Calculated properties

crystal	symmetry	functional	remark	energy of mixing from Pt2Ni3 and Pd2Ni3 in the Pm structure [meV/atom]
intermetallic Pd3PtNi6	Pm, No. 6	HISS	doubtful: it includes the strain energy of another functional's geometry	7.829
PdPt3Ni6	Pm	HISS	doubtful: it includes the strain energy of another functional's geometry	-4.169